We ran rev-vdW-DF2//r2SCAN+rVV10 on the etch reaction SnF4(s) + 4 H2O(g) → Sn(OH)4(g) + 4 HF(g) of SnF4 (bulk) (I4/mmm) (remark: only r2SCAN+rVV10 has a lab check's verdict) and found that its overall reaction energy, normalised to the number of atoms removed is 2.50 eV.
When the reaction Si-O + H2 → Si-H + H-O of one molecule with one Si-O bond in Si4O5N2 in the amorphous state (at one 1.65 Å bond picked as typical, with the attacked Si bonded to 2 O and 2 N, and the leaving O to 2 Si at an angle of 139° to the bond) is calculated with transition-state theory on r2SCAN+rVV10 (remark: not checked against measurements; a learned potential made the glass; may be several orders of magnitude too high; the highest of 2 saddles; no tunnelling or back reaction), the log₁₀ of the elementary-step rate constant in s⁻¹ once the molecule has reached the bond, at 25 °C is -30.6 and the lg r at 25 °C (reaction frequency r per bond in s⁻¹, gas uptake equilibrated at 1 bar) is -39.7.
We ran r2SCAN + T-matrix on interstitial Mg in monoclinic HfO2 (P21/c) (charge +2) (remark: not checked against measurements; the defect's scattering is probably a little low; a charged defect's resonance can depend on the cell's size; the host's anharmonic force constants fit less well than usual) and found that its ν_res, lowest resonant scattering frequency of phonons, sharp or broad, from phase shifts is 2.6 THz.
We ran r2SCAN+rVV10 on a shorted FeCAP made of (001)-oriented Pca21 Hf0.5Zr0.5O2 and (111)-oriented, titanium-terminated TiN electrodes (8 cation planes thick, ordered alloy, rock-salt TiN strained to fit the film, abrupt single-domain model, polarization counted from cubic fluorite, with Ta in place of all the outermost cations and 1/2 O added for each outermost cation at its top interface, polarized away from the top interface, at the interface that the polarization points away from) (remark: not checked against measurements; the film became distorted at an interface; the film reconstructed here) and found that its distance between the film's outermost cation plane and the first electrode plane is 2.62 Å, its interface-plane rumpling on the electrode side is 0.17 Å, its Bader charge summed over the near half of the electrode, per interface area is 9.66 e/nm², its mean Bader charge on the outermost oxygen atoms of the film is -1.35 e and its z(outermost O) − z(outermost cations) in the film (z pointing outward) is 1.47 Å.
When an O atom (bonded to 2 In and 2 Zn; 3.27 Å from the defect) at an O vacancy holding two H (charge +2; as one H on metal and a hydroxyl; the missing O was bonded to 4 Zn; nearest metals Zn at 1.9 Å, Zn at 1.9 Å, Zn at 2.0 Å, Zn at 2.0 Å and Ga at 3.6 Å) in amorphous oxide with a metal composition of In:Ga:Zn = 5:1:6 is calculated with LAK on r2SCAN geometries (remark: such values missed their lab check; a learned potential made the glass), the ¹⁷O quadrupolar coupling constant C_Q is 1.35 MHz.
When γ-InSe (R3m) with 3.12 at.% of the Se sublattice occupied by Br (5.3×10^20 cm^-3) (bulk layered crystal, periodic array of neutral dopants, site beside 3 In (in its layer's upper half, along z), at the undoped r2SCAN+rVV10 lattice, site symmetry 3m) is calculated with r2SCAN+rVV10 (remark: not checked against measurements; another form is close in energy, and other methods may prefer it; rough, as the carriers share unlike valleys), the average linear lattice expansion if the cell were free to relax is 0.121 %, the stress-free strain along c is -0.085 %, the eigenstrain perpendicular to the c axis is 0.225 %, the dopant-induced linear strain normalized to dopant density is 2.29 Å3 and the calculated lattice-strain component of ΔE_g upon doping is -0.039 eV.
We ran HSE on Al on Si's site next to P on Si's site in 3C-SiC (F-43m) (in its lowest form at each charge) (remark: not checked against measurements) and found that its minimum principal component of the elastic dipole tensor for q = 0 (positive = expansive) is 0.8 eV, its second-largest principal component of the elastic dipole tensor for charge state 0 (positive if the defect expands the lattice) is 1.2 eV and its maximum eigenvalue of the elastic dipole tensor P_ij for q = 0 (positive = expansive) is 1.8 eV.
When the reaction InCH3(g) → InCH3* (adsorption of a growth species) on AlN (0001) face covered with adsorbed hydrogen (H on three top atoms in four, 1.00 nm² cell) is calculated with rev-vdW-DF2//r2SCAN+rVV10 (remark: not checked against measurements), the adsorbate binding energy E_b (negative if bound) is -2.38 eV.
We ran r2SCAN ΔSCF on r2SCAN+rVV10 geometries on a Cl atom (bonded to 3 Ta of the surface) of the adsorbed product of the step AlCl3 → AlCl2* + Cl* on bare Ta(110) slab (coverage 0.81 per nm²) (remark: not checked against measurements; the product may have lower forms) and found that its ΔBE(Cl 2p3/2) vs. Cl bonded to Al in AlCl3(g) (adsorbate-free surface work function Φ added) is -1.81 eV, its Cl 2p3/2 BE shift, initial-state part (adsorbate-free surface WF added, reference: Cl bonded to Al in gas-phase AlCl3) is 1.50 eV and its Cl 2p3/2 BE shift due to final-state effects, referenced to Cl bound to Al in AlCl3 vapor (WF of the adsorbate-free surface added to the BE) is -3.31 eV.
We ran HSE on a vacant O site with NH introduced, near the interface of amorphous Al2O3 on amorphous In3GaZn2O8 (0.4 Å into the amorphous In3GaZn2O8 from interface 1) (remark: one site in one model; the passivant doesn't stay bonded at the defect; its depth differs with its charge; this method missed its lab check) and found that its a_iso (14N, atom with the most spin, q = +5) is 19.0 MHz.
We ran CCSD(T) with measured sublimation enthalpies on the reaction Ir(CH2CHCH2)(CO)3(g) + 7/4 O2(g) → Ir(s) + CH2CCH2(g) + 3 CO2(g) + 1/2 H2O(g) and found that its reaction enthalpy at 298 K is -7.36 eV.
We ran HSE on the N_O–Mg_Al center in theta-alumina (charge +1, spin 1/2, on the O site with 3 Al at a mean 1.83 Å and the Al site with 6 O at a mean 1.93 Å, about C1 symmetry, nucleus: Al with 3 O at 1.72 to 1.76 Å and 1 N at 1.91 Å, 1.91 Å from the atom with the most spin) (remark: the isotropic part lacks core polarization) and found that its a_iso(²⁷Al) is -24.7 MHz and its ²⁷Al anisotropic hyperfine constant b (A∥ = a + 2b) is 1.38 MHz.
When a Zn atom (bonded to 5 O; 2.71 Å from the defect) at interstitial H (charge +1; as a hydroxyl; nearest metals In at 2.6 Å, In at 2.6 Å, Zn at 2.7 Å, In at 2.8 Å and In at 3.3 Å) in amorphous oxide with a metal composition of In:Ga:Zn = 10:1:1 is calculated with r²SCAN (remark: such values missed their lab check; a learned potential made the glass), the zinc-67 quadrupolar coupling C_Q is -19.5 MHz and the EFG asymmetry parameter η is 0.79.
When the gas-phase reaction Rh(C5H5)(C4H6) + CH3OH → Rh(CH2CHCHCH2)(CH3O) + C5H6 is calculated with r2SCAN-D4//ωB97X-D3(BJ) (remark: the same calculation in ωB97M-V missed its lab check on transition metals' reaction enthalpies), the ΔH of reaction at 298 K is 161.3 kJ/mol.
When a recoiling Al atom in AlSb (F-43m) (bonded to 4 Sb, 144-atom cell at 0 K, kicked about 3° off [111], 3° from pointing at a bonded neighbour, on a line that passes 0.1 Å from the Sb atom 2.7 Å ahead) is calculated with r2SCAN molecular dynamics, the greatest distance of the primary recoil atom from its original site for an initial kinetic energy of 6.91 eV is 2.62 Å, the greatest distance of the primary recoil atom from its original site for an initial kinetic energy of 8.29 eV is 3.02 Å, the greatest distance of the primary recoil atom from its original site for an initial kinetic energy of 9.95 eV is 3.45 Å, the greatest distance of the primary recoil atom from its original site for an initial kinetic energy of 11.9 eV is 4.09 Å, the greatest distance of the primary recoil atom from its original site for an initial kinetic energy of 13.1 eV is 5.59 Å and the greatest distance of the primary recoil atom from its original site for an initial kinetic energy of 14.3 eV is 5.71 Å.
When a surface Ge atom (bonded to Si and 2 Ge, and to O of the adsorbate; 0.6 Å below the adsorbate-free surface's top heavy atom) beside intact adsorbed O3 on clean Si0.5Ge0.5(100)-p(2×2) with buckled dimers (coverage 0.82 per nm²) is calculated with r2SCAN+rVV10 (remark: one random arrangement of the alloy; at best metastable, as a reacted form is lower), the bond length d(Ge-Si) is 2.42 Å, the d(Ge–Ge) is 2.44 Å and the length of the Ge-O bond to the adsorbed species is 1.87 Å.
When the reaction Zr(CH3O)(MeCp)2(CH3)* → Zr(MeCp)2(CH3)* + CH3O* on Si-terminated ZrSi2(021) (axes c < a < b) is calculated with r2SCAN+rVV10//rev-vdW-DF2 (remark: the same calculation in rev-vdW-DF2 missed its lab check; an earlier saddle may be higher; only an estimate, as no saddle converged), the activation energy (E_a) relative to the adsorbed reactant state is 0.77 eV and the energy of the activated complex relative to the reactant in the gas phase is -0.86 eV.
We ran LDA on wurtzite ZnS with Cd on 8.33% of the cation sites (stress-free, one quasi-random Zn44Cd4S48 cell, lowest unconstrained path found for polarization reversal in 48 formula units) (remark: not checked against measurements) and found that its ΔE_sw (switching barrier) is 86.0 meV per formula unit.
We ran ωB97M-V//ωB97X-D3(BJ) on the oxidative addition Rh(CH2CHCH2)(CO)(g) + HF(g) → RhH(CH2CHCH2)F(CO)(g) (remark: this method missed its lab check on activation energies) and found that its enthalpy of the singlet transition state relative to the separated reactants at 298 K is 35.8 kJ/mol.
We ran r2SCAN on HSE06 geometries on the Cu_i–Zr_Si center in α-quartz silica (charge 0, spin 1/2, about C1 symmetry, nucleus: Si with 4 O at 1.59 to 1.62 Å, 4.74 Å from the atom with the most spin) (remark: this charge is never the stable one) and found that its Voronoi atomic spin population ρ is 0.002 electrons.
We ran PBEsol ΔSCF on r2SCAN+rVV10 geometries on a C atom (bonded to 3 H and N) of intact adsorbed MeNH2 on bare TiN(100) (coverage 0.86 per nm²) (remark: its lab check passed, but had no case like this) and found that its C 1s BE (vs. E_F, one-point calibration to experiment) is 287.08 eV.
When the reaction Ta-N-H* + TiCl4 → Ta-N-TiCl3* + HCl (next cycle's ligand exchange; following N-H* + TaCl5 → N-TaCl4* + HCl and then N-TaCl4* + NH3 → N-TaCl3(NH2)* + HCl and then N-TaCl3(NH2)* + NH3 → N-TaCl2(NH2)2* + HCl and then N-TaCl2(NH2)2* + NH3 → N-TaCl(NH2)3* + HCl and then N-TaCl(NH2)3* + NH3 → N-Ta(NH2)4* + HCl; the grafted Ta is bonded to one NH of the surface) on β-Si3N4(0001) surface with 6.0 NH2/nm² and 6.0 NH/nm² (1.50 nm² cell) is calculated with r2SCAN+rVV10 (remark: the saddle covers only a later part of the step), the zero-point correction to the activation barrier (from the start of the path) is -0.20 eV and the zero-point energy correction to the transition-state energy relative to the separated reactants is -0.10 eV.
We ran HSE on Be on B's site next to C on N's site in h-BN (P63/mmc) (at the measured lattice, charge 0, spin 1, about C2v symmetry, nucleus: Be with 2 N at 1.51 Å and 1 C at 1.76 Å, part of the defect, 1.76 Å from the atom with the most spin) (remark: the ground state is unsure) and found that its isotropic hyperfine coupling constant for ⁹Be is -5.57 MHz, its axial component b of the beryllium-9 hyperfine tensor (A∥ = A_iso + 2b) is -3.05 MHz, its ⁹Be quadrupole coupling constant is -2.71 MHz, its EFG asymmetry parameter η is 0.44, its Voronoi atomic spin population ρ is 0.180 electrons and its local s-channel spin population (PAW-sphere projection) is 0.008 electrons.
We ran r²SCAN on a Ga atom (bonded to 4 O; 3.49 Å from the defect) at interstitial H (charge -1; as a hydroxyl; nearest metals Ga at 2.4 Å, Ga at 2.6 Å, Ga at 2.9 Å, Zn at 3.0 Å and Ga at 3.1 Å) in amorphous gallium-zinc oxide (2:1 Ga:Zn) (remark: such values missed their lab check; a learned potential made the glass; metals trap two of the electrons) and found that its quadrupole interaction constant C_Q of the ⁷¹Ga nucleus is -17.5 MHz and its EFG asymmetry parameter η is 0.79.